Simulation summary

Al-doped tetragonal (P42/nmc) ZrO2 with Al on 12.5% of cation sites and compensating vacancies on 3.12% of O sites, coherent with the (001) plane of the polar phase at -2% biaxial strain, in its own most stable orientation, one SQS supercell (Zr28Al4O62) by r²SCAN+rVV10 (remark: this method missed its lab check; the tetragonal cell is distorted, and is tetragonal only on average) → average low-frequency dielectric constant at constant strain 25.5, out-of-plane static permittivity at fixed strain, fourfold axis in plane 28.2, lowest principal clamped static permittivity ε^S 22.6, intermediate principal component of the static permittivity tensor (clamped) 25.6, maximum principal static dielectric constant, strain-clamped 28.3
non-crystalline In–Ga–Zn oxide with [In]:[Ga]:[Zn] = 1:3:6, O atom (bonded to 2 Ga and 1 Zn at 1.82 to 1.98 Å), pristine, quenched model 7 by DFT (r2SCAN) (remark: such values missed their lab check; a learned potential made the glass) → oxygen-17 quadrupolar coupling C_Q 5.49 MHz, quadrupole asymmetry parameter η 0.36
hafnium mononitride (Fm-3m), Os diffusion via vacancies, substitutional on the Hf site, paired with a Hf vacancy, chemical potentials limited by the elemental phases or spontaneous vacancy formation, competing compounds neglected by optB86b-vdW on r²SCAN geometries (remark: the same calculation in r2SCAN missed its lab check; diffusion in real samples may be far faster) → diffusion activation energy at the equilibrium vacancy concentration under Hf-rich conditions 4.26 eV, diffusion activation energy at the equilibrium vacancy concentration under N-rich conditions 2.60 eV
divanadium nitride (P-31m), Ga hopping between interstitial positions by PBEsol on r²SCAN geometries (remark: not checked against measurements) → migration energy in the (001) plane 1.60 eV, migration energy for three-dimensional diffusion 2.90 eV, formation energy of the highest transition state for Ga migration, referenced to bulk Ga 6.64 eV